{"formula": "cubic MgCdGa4O8", "sg": "F-43m", "case": "+1% biaxial strain in the (001) plane", "xc": "DFT (PBE)", "ρ_calc [g/cm^3]": 5.609, "mean nearest-neighbour distance [angstrom]": 2.029, "shortest Mg–neighbor distance in the first coordination shell [angstrom]": 2.044, "distance from Mg to its farthest first-shell neighbor [angstrom]": 2.044, "out-of-plane strain normal to (001) [%]": -1.314}
{"formula": "orthorhombic Ta3NbC3Si", "sg": "Immm", "xc": "PET-OMAD-S (machine-learned potential)", "bulk elastic modulus [GPa]": 245}